Simulation summary

DFT (r2SCAN) predicts that CaSc3Zr2N6 in C2/m has a calcium electric field gradient (Vzz) of -1.11 ×10²¹ V/m², an asymmetry parameter of the electric field gradient at Ca of 0.01, a size of the Ca NMR quadrupolar coupling CQ of 1.09 MHz, a highest zero-field quadrupole resonance frequency of the Ca nuclei of 0.234 MHz, a zirconium electric field gradient (Vzz) of -3.11 ×10²¹ V/m² and an asymmetry parameter of the electric field gradient at Zr of 0.07.